Computed values

rhombohedral BaCaNH (#160), gap: G0W0 | the Bethe-Salpeter equation (on r2SCAN's bands) | BSE binding energy of the lowest singlet exciton: 0.520 eV | energy separation from S_1 to the first bright excitonic state: 5 meV | total oscillator strength density of the lowest-lying bright exciton: 0.46 per nm³ | first bright exciton's oscillator strength in its most strongly absorbed polarisation: 0.7 per nm³ | ΔE_ST: 99.0 meV
CsSn(CO3)F (Cm) | GW (G0W0 from r2SCAN) | theoretical band gap E_g: 5.88 eV
Cs2NaIrF6 (Fm-3m) | r2SCAN+rVV10 | mass density: 6.06 g/cm³ | E_hull (compound itself excluded from the hull): -21 meV per atom | cohesive energy (E_coh): 4.15 eV per atom
rhombohedral silver chromium diselenide (#160) | r2SCAN+rVV10 | DOS effective mass of electrons m_de: 1.68 mₑ | electron effective mass in the lightest direction: 0.44 mₑ | effective electron mass m_n* in the direction of largest mass: 0.79 mₑ | energy separation to the next conduction band at the CBM: 0.94 eV | hole density-of-states effective mass: 1.38 mₑ | m_h* along the lightest direction: 0.88 mₑ